Calculated properties

When ordered PtGe<sub>0.5</sub>Si<sub>0.5</sub> (Pmn2<sub>1</sub>) (+1.5% uniaxial strain along [010]) is calculated with GGA-PBE, the near-Fermi-level density of states (DOS, window half-width ≈ 0.2 eV) is 0.234 states/eV per atom.
When Pt<sub>2</sub>CoIrSi<sub>8</sub> (R3m) is calculated with PET-OMat-S (machine-learned potential) (remark: without LO-TO splitting), the highest-frequency Γ mode without LO–TO splitting is 383 cm-1.
When ordered GeS<sub>0.5</sub>Te<sub>0.5</sub> (Cm) (-2% biaxial strain in the (001) plane) is calculated with GLLB-SC (remark: doubtful), the harmonic mean of the directional hole effective masses is 0.402 m_0.
When tetragonal Ruddlesden-Popper Sr<sub>3</sub>Hf<sub>2</sub>O<sub>7</sub> (I4/mmm) is calculated with GGA-PBEsol, the calculated minimum direct band gap is 3.890 eV.
We ran LDA on IrCu (P-6m2) (on the lattice of CoCu) and found that its near-Fermi-level density of states (DOS, window half-width ≈ 0.2 eV) is 0.816 states/eV per atom and its ⟨v<sub>F</sub>⟩ is 4.375 10⁵ m/s.
Experimentally, unstrained Te (hexagonal, P3121) has a band gap of 0.33 eV. We ran r²SCAN on trigonal tellurium (P3<sub>1</sub>21) (-2% biaxial strain in the (0001) plane) and found that its calculated energy gap is 0.38 eV.
When In<sub>6</sub>SbAs<sub>5</sub> (P3m1) (-1% uniaxial strain along [0001]) is calculated with PET-MAD-S 1.6+D3(BJ) (machine-learned potential), the atomic volume is 28.8 Å^3/atom.
When W<sub>2</sub>Ta<sub>2</sub>Si<sub>3</sub>Ge (Pmm2) is calculated with vdW-DF (remark: doubtful: it relaxed to a cell whose proportions differ from the given one's by over 8%), the formation enthalpy is 0.05 eV per atom.
When Nb2Ni2GeSi3 (Pm) is calculated with r²SCAN, the near-Fermi-level density of states (DOS, window half-width ≈ 0.2 eV) is 0.431 states/eV per atom.
We ran r²SCAN on LuB6 (Pm-3m) and found that its calculated energy gap is 0.00 eV.
When Sn<sub>2</sub>ScTaO<sub>6</sub> (P4/mmm) is calculated with SevenNet-0 (machine-learned potential) (remark: without LO-TO splitting), the highest-frequency Γ mode without LO–TO splitting is 739 cm-1.
When ordered In<sub>0.5</sub>Ga<sub>0.5</sub>N (P3m1) (-1.2% uniaxial strain along [0001]) is calculated with PET-OMAD-S+D3(BJ) (machine-learned potential) (remark: without LO-TO splitting), the highest-frequency Γ mode without LO–TO splitting is 665 cm-1.
When ZnSiN2 (P3m1) is calculated with PET-OMat-S (machine-learned potential), the formation enthalpy is -0.52 eV per atom.
We ran GGA-PBEsol on Sc<sub>2</sub>TaVO<sub>8</sub> (I-4) and found that its effective mass of electrons is 3.26 m_0.
When Sn<sub>3</sub>STe<sub>2</sub> (P3m1) (P3m1 order with 17% unlike pairs) is calculated with PET-OMAD-S (machine-learned potential), the formation enthalpy is -0.34 eV per atom.
When a 2D sheet of lead monosulfide (on the lattice of SnS) is calculated with GGA-PBEsol (remark: doubtful), the calculated minimum direct band gap is 1.619 eV.
We ran PET-OMat-S (machine-learned potential) on FePt2Ni4 (R-3m) and found that its atomic volume is 12.4 Å^3/atom.
We ran PBE+U on CuMnV<sub>2</sub>O<sub>6</sub> (R3) and found that its net spin moment is 0.60 μ_B/atom.
When TiCrC2 (R-3m) (+1.6% biaxial strain in the (11-20) plane) is calculated with GGA-PBEsol, the near-Fermi-level density of states (DOS, window half-width ≈ 0.2 eV) is 0.480 states/eV per atom, the ⟨v<sub>F</sub>⟩ is 2.824 10⁵ m/s, the strain energy E<sub>s</sub> is 8.650 meV atom⁻¹ and the mean biaxial stress (tension positive) is 9.825 GPa.
We ran GFN1-xTB (tight binding) on ordered Sn<sub>0.5</sub>Ge<sub>0.5</sub> (Cm) (+1% biaxial strain in the (001) plane, other dimensions held) and found that its strain energy E<sub>s</sub> is 3.180 meV atom⁻¹ and its mean biaxial stress (tension positive) is 2.363 GPa.
In the lab, unstrained HfO2 (phase not stated) shows a smallest direct gap of 5.9 eV. We ran HSE06@PBE on t-hafnium(IV) oxide (+1.2% uniaxial strain along [001]) and found that its calculated minimum direct band gap is 6.529 eV.
When RuCo3Si4 (R3) is calculated with LDA (remark: doubtful: it includes the strain energy of another functional's geometry), the formation enthalpy is -0.71 eV per atom.
When MnFe<sub>2</sub> (P-3m1) (-2% biaxial strain in the (0001) plane) is calculated with MEAM (force field), the atomic volume is 11.5 Å^3/atom.
We ran GGA-PBE on a sheet of GeSb2SeTe3 (+1.2% uniaxial strain in its plane, at right angles to a shortest lattice vector) (remark: doubtful) and found that its conduction band minimum below the vacuum level is 5.25 eV.